Computed values

Q: What does PET-OMat-S (machine-learned potential) give for Ruddlesden–Popper Ti3Sr4O10 (uniaxial [100] strain of +1.6%)?
A: The E(ε) − E(0) is 2.213 meV atom⁻¹ and the σ (uniaxial, tension positive) is 3.384 GPa.

Q: What does PET-OMat-S (machine-learned potential) give for AlGa2As3 (Imm2) (uniaxial [010] strain of -0.8%)?
A: The E(ε) − E(0) is 0.504 meV atom⁻¹ and the σ (uniaxial, tension positive) is -0.844 GPa.

Task: estimate the DFT-PBEsol result for Zn2SSe (P-4m2) (ε_biax = +1% in the (001) plane).
Answer: E(ε) − E(0) 1.120 meV atom⁻¹ and direction-averaged in-plane stress σip (positive for tension) 0.806 GPa

Task: estimate the MACE-MPA-0+D3(BJ) (machine-learned potential) result for SnZrMg4O8 (P2/m) ((001)-plane biaxial strain: +4.5%, cell clamped out of plane).
Answer: E(ε) − E(0) 39.56 meV atom⁻¹ and direction-averaged in-plane stress σip (positive for tension) 9.813 GPa